diffusion Monte Carlo on cohesion (with LDA's fixed nodes) gives beta-SeO2 a cohesive energy E_coh from diffusion quantum Monte Carlo of 3.29 eV/atom.